Calculated properties

compound & symmetry & system & theory & remark & result \\
\hline
CaH$_2$P$_2$O$_7$ & No. 15 & (010) face, terminated by 2 H, with 2 O and 2 O beneath, from the bulk band edges & r²SCAN & - & IP 8.4 eV \\
Hf$_5$Al$_3$N & No. 193 & Sn at infinite dilution & r²SCAN & it replaces Al & solution energy referenced to the solute chemical potential at saturation -0.17 eV; solute relaxation volume 4.3 Å³ per solute atom \\
(112̄3) huntite-type NdFe₃(BO₃)₄ surface & - & top layer O, then 2 O, O and Nd, from the bulk band edges & HSE & 4f levels left out & IP 7.8 eV \\
Ga$_2$AlN$_3$ & No. 44 & Ni incorporated on the Ga sublattice (NiGa) & r2SCAN with HSE06 band edges & - & emission linewidth at 300 K for hole capture by the -1 charge state 0.44 eV \\